Calculated properties

With PBEsol ΔSCF on r2SCAN+rVV10 geometries, we obtain for a C atom (in a molecule with no bond to the surface; bonded to H and 2 N; C-N 1.32 to 1.34 Å) of intact adsorbed 1,2,4-triazole on SiO2 (amorphous, Si-CH3 coverage 4.1 nm⁻²) (surface concentration Γ = 0.69 nm⁻²) (remark: not checked against measurements; one small patch, and a learned potential made the glass) a core-level C 1s binding-energy shift (relative to C bonded to H and 2 N in gaseous triazole, 1.32 and 1.34 Å from its heavy neighbours) of -1.81 eV.